Computed values

triclinic InNa$_3$I$_3$Cl$_3$ (No. 1); r2SCAN+D3(BJ)-ATM (remark: doubtful: the cell and its end members may not have kept one structure); energy of mixing from Na3InCl6 and Na3InI6 in the R-3 structure: 17.48 meV/atom